Simulation summary

| crystal | space group | method | result |
|---|---|---|---|
| Al4RhCoIr | Amm2, #38 | DFT (r2SCAN) | crystal density 7.771 g/cm^3; average nearest-neighbor distance ⟨dNN⟩ 2.510 Å; unit-cell edge length a 4.146 Å; b lattice parameter 5.696 Å; lattice parameter c 8.360 Å; average distance from Rh to its 12 nearest neighbors 2.655 Å |
| Nb2PbBa2O8 | R-3m, #166 | hybrid DFT (HSE06) | crystal density 5.930 g/cm^3; average nearest-neighbor distance ⟨dNN⟩ 1.999 Å; unit-cell edge length a 6.081 Å; lattice parameter c 20.87 Å; average distance from Ba to its 4 nearest neighbors 2.655 Å; average distance from Pb to its 4 nearest neighbors 2.692 Å |
| Tb3TlRb2S6 | C2/m, #12 | DFT-PBEsol | crystal density 5.533 g/cm^3; average nearest-neighbor distance ⟨dNN⟩ 2.862 Å; unit-cell edge length a 6.957 Å; b lattice parameter 12.05 Å; lattice parameter c 7.831 Å; lattice parameter β (conventional cell) 107.2 ° |
| Bi4CeLaLi6 | C2/m, #12 | DFT-PBEsol | crystal density 6.856 g/cm^3; average nearest-neighbor distance ⟨dNN⟩ 2.890 Å; unit-cell edge length a 16.90 Å; b lattice parameter 4.669 Å; lattice parameter c 8.087 Å; lattice parameter β (conventional cell) 118.6 ° |
| WTa2HfC4 | Cm, #8 | DFT (r2SCAN) | crystal density 14.33 g/cm^3; average nearest-neighbor distance ⟨dNN⟩ 2.209 Å; unit-cell edge length a 10.48 Å; b lattice parameter 3.161 Å; lattice parameter c 5.490 Å; lattice parameter β (conventional cell) 100.1 ° |
| LaCu2SbO2SSe | Imm2, #44 | hybrid DFT (HSE06) | crystal density 6.596 g/cm^3; average nearest-neighbor distance ⟨dNN⟩ 2.324 Å; unit-cell edge length a 5.481 Å; b lattice parameter 5.526 Å; lattice parameter c 17.65 Å; average distance from Sb to its 4 nearest neighbors 2.145 Å |
| Ba2SrIn2P4 | C2/m | hybrid DFT (HSE06) | crystal density 4.688 g/cm^3; average nearest-neighbor distance ⟨dNN⟩ 2.761 Å; unit-cell edge length a 16.41 Å; b lattice parameter 4.231 Å; lattice parameter c 7.742 Å; lattice parameter β (conventional cell) 109.4 ° |
| SnZr3Si | Cmmm, #65 | DFT (r2SCAN) | crystal density 6.724 g/cm^3; average nearest-neighbor distance ⟨dNN⟩ 2.769 Å; unit-cell edge length a 10.51 Å; b lattice parameter 10.54 Å; lattice parameter c 3.748 Å; average distance from Sn to its 9 nearest neighbors 2.963 Å |
| Rh8W3V | C2/m, #12 | DFT (r2SCAN) | crystal density 13.87 g/cm^3; average nearest-neighbor distance ⟨dNN⟩ 2.656 Å; unit-cell edge length a 7.760 Å; b lattice parameter 7.760 Å; lattice parameter c 5.994 Å; lattice parameter β (conventional cell) 108.9 ° |
| Hg8Be2Se6TeS3 | C2, #5 | DFT (r2SCAN) | crystal density 7.313 g/cm^3; average nearest-neighbor distance ⟨dNN⟩ 2.506 Å; unit-cell edge length a 5.850 Å; b lattice parameter 30.77 Å; lattice parameter c 5.853 Å; lattice parameter β (conventional cell) 90.26 ° |
| Sn2PbInTi8 | Imm2, #44 | DFT (r2SCAN) | crystal density 7.074 g/cm^3; average nearest-neighbor distance ⟨dNN⟩ 2.758 Å; unit-cell edge length a 4.750 Å; b lattice parameter 11.33 Å; lattice parameter c 8.223 Å; average distance from Pb to its 11 nearest neighbors 2.962 Å |
| Ga2Ni6N | Fm-3m, #225 | DFT (r2SCAN) | crystal density 8.704 g/cm^3; average nearest-neighbor distance ⟨dNN⟩ 2.014 Å; unit-cell edge length a 7.280 Å; average distance from Ga to its 12 nearest neighbors 2.574 Å |